gas-phase dissociation SeMe(SMe)⁻ → SeMe + SMe⁻ by ωB97M-V//ωB97X-D3(BJ) (remark: not checked against measurements) => dissociation energy (T = 0 K) 0.90 eV
reaction RuH(PF3)⁺(g) → RuH⁺(g) + PF3(g) by ωB97M-V//ωB97X-D3(BJ) (remark: not checked against measurements; a ground state's spin is unsure) => dissociation energy (T = 0 K) 2.40 eV
gas-phase dissociation SiPhF3⁺ → SiF3 + Ph⁺ by ωB97M-V//ωB97X-D3(BJ) (remark: not checked against measurements) => dissociation energy (T = 0 K) 3.41 eV
ZrClI⁺ → I⁺ + ZrCl in the gas phase by ωB97M-V//ωB97X-D3(BJ) (remark: not checked against measurements; includes a large, rough spin-orbit shift; a ground state's spin is unsure) => dissociation energy (T = 0 K) 7.01 eV
the gas-phase dissociation As(tBu)Cl2⁻ → As(tBu)Cl⁻ + Cl by ωB97M-V//ωB97X-D3(BJ) (remark: not checked against measurements) => dissociation energy (T = 0 K) 3.23 eV
I⁻ formation from gas-phase CF2I2⁻ by neutral loss of CF2I by ωB97M-V//ωB97X-D3(BJ) (remark: not checked against measurements) => dissociation energy (T = 0 K) 0.72 eV
the gas-phase dissociation ZnEt(NCO)⁺ → ZnEt⁺ + NCO by ωB97M-V//ωB97X-D3(BJ) (remark: not checked against measurements) => dissociation energy (T = 0 K) 1.88 eV
the gas-phase dissociation SnMeF⁺ → SnF⁺ + CH3 by ωB97M-V//ωB97X-D3(BJ) (remark: not checked against measurements) => dissociation energy (T = 0 K) 0.97 eV